Simulation summary

Within r2SCAN+SOC, Ba2AuCu2 (R-3m) (remark: doubtful) is found to have an electronic density of states near the Fermi level (within about 0.2 eV) of 0.667 states/eV per atom.
CdZn2HgSTe3 (Amm2) was studied in DFT-r2SCAN, where its atomic volume equals 29.3 Å^3/atom.
Within DFT (LDA), In2AuPd (P-3m1) is found to have an atomic volume of 20.3 Å^3/atom.
Within r2SCANh, SrScAgS3 (Cmcm) (on the lattice of SrScAgSe3) is found to have a calculated minimum direct energy gap of 2.524 eV.
AgRbGe2 (P4/mmm) was studied in DFT-PBEsol, where its formation energy per atom equals 0.45 eV atom⁻¹.
BaMnRhP2 (I-4m2) was studied in DFT-HSE06, where its wavenumber of the lowest-lying optical phonon at the Brillouin zone centre (negative if imaginary) equals 84.43 cm⁻¹.
Within rMS-RPBEl, RuWTa4 (P4/mmm) is found to have an electronic density of states near the Fermi level (within about 0.4 eV) of 0.556 states/eV per atom.
Within DFT-HSE06, AuRb3C4N4 (R3c) (remark: doubtful: the cell isn't fully relaxed) is found to have an atomic volume of 23.4 Å^3/atom.
AgScSe2 (P-3m1) was studied in RPA@r2SCAN, where its formation energy per atom equals -1.26 eV atom⁻¹.
TiZr5N6 (P-6m2) was studied in MS-PBEl, where its atomic volume equals 11.7 Å^3/atom.
Zn5Cu4 (I4/mmm) (at 16 GPa) was studied in DFT-r2SCAN, where its electronic density of states near the Fermi level (within about 0.2 eV) equals 0.197 states/eV per atom.
Ga2Rh3Sr (P6/mmm) was studied in DFT (LDA) (remark: doubtful), where its electronic density of states near the Fermi level (within about 0.2 eV) equals 0.544 states/eV per atom.